PBEsol gives orthorhombic TlGaSeTe (space group Fmmm) (under uniaxial strain of +0.8% in the [100] direction) an average volume per atom of 27.6 Å³/atom. PET-OMAD-S (machine-learned potential) predicts that C (space group Fd-3m) (remark: without LO-TO splitting) has a maximum zone-center phonon frequency (no LO-TO splitting) of 1272 cm^-1. Experiment gives C (Fd-3m) a highest zone-centre phonon of 1332 cm⁻¹ (diamond, single crystal, T2g, Raman). WC gives a two-dimensional crystal of HfNbSe4 (remark: doubtful) a D(E) averaged from about 0.2 eV below to about 0.2 eV above EF of 0.434 states/eV per atom. HSE06@PBE predicts that perovskite-type RbNbO3 (space group Amm2) (+2% biaxial strain parallel to (001)) has a computed E_gap of 4.03 eV. PET-OMAD-S (machine-learned potential) gives tetragonal MgAl2HfO6 (space group P4/mmm) (pressurized to 6 GPa) (remark: without LO-TO splitting) a maximum zone-center phonon frequency (no LO-TO splitting) of 917 cm^-1. PBE predicts that rhombohedral NaKTaNbO6 (space group R3) has an electron band mass of 3.64 m_0. PBE+D3(BJ) gives monoclinic HgZnGaSb2 (space group P2/m) (pressurized to 4 GPa) an average volume per atom of 23.5 Å³/atom. PBE+rVV10L gives rhombohedral Ba2Au3Sb3O8 (space group R32) (pressurized to 5 GPa) a computed E_gap of 0.00 eV.